r2SCAN+rVV10 run on Ru(EtCp)2 adsorbed on bare α-MoO3(010), coverage 0.77 per nm², intact (remark: the gap nearly closes, so it's sensitive to the cell and method) finished: shortest nonbonded distance from adsorbate Ru to surface O = 3.48 Å, largest change in Ru-C bond length on adsorption = 0.057 Å, largest change in C-C bond length on adsorption = 0.010 Å